## D022 niobium trialuminide, -2.4% biaxial strain in the (110) plane, other dimensions held
r²SCAN results
lowest optical phonon at the zone centre (negative if imaginary): 189.7 cm⁻¹

## CaIr2SiGe in I4mm, -1% biaxial strain in the (100) plane
PET-OMat-S (machine-learned potential) results
lowest optical phonon at the zone centre (negative if imaginary): 122.4 cm⁻¹

## La2AsTe in R-3m, +1% biaxial strain in the (11-20) plane, other dimensions held
r²SCAN results
lowest optical phonon at the zone centre (negative if imaginary): 92.63 cm⁻¹

## Hf2ZrTi3N6 in C2/m
HSE results
lowest optical phonon at the zone centre (negative if imaginary): -96.04 cm⁻¹

## ordered Ga0.75Al0.25Sb in P-43m
GGA-PBEsol results
lowest optical phonon at the zone centre (negative if imaginary): 48.62 cm⁻¹
mean lattice thermal conductivity at 300 K: 32.22 W/(m K)
mean lattice thermal conductivity at 300 K with a single isotope of each element: 33.00 W/(m K)

## AuTaO3 in R-3c
GGA-PBEsol results
lowest optical phonon at the zone centre (negative if imaginary): -47.58 cm⁻¹

## KTaN2 in I-42d
PET-MAD-S 1.6 (machine-learned potential) results
lowest optical phonon at the zone centre (negative if imaginary): 76.13 cm⁻¹

## Pt2CuZn in P4/mmm
HISS results
lowest optical phonon at the zone centre (negative if imaginary): 112.4 cm⁻¹

## FeAu in P4/nmm
GGA-PBEsol results
lowest optical phonon at the zone centre (negative if imaginary): 87.76 cm⁻¹

## IrPt3Si8 in Pm-3m
HSE results
lowest optical phonon at the zone centre (negative if imaginary): 108.6 cm⁻¹

## Mo2Al in P-3m1
SevenNet-l3i5 (machine-learned potential) results
lowest optical phonon at the zone centre (negative if imaginary): 132.4 cm⁻¹

## ε-InSe in P-6m2, +2.4% uniaxial strain along [0001]
DFT-LDA results
lowest optical phonon at the zone centre (negative if imaginary): 13.75 cm⁻¹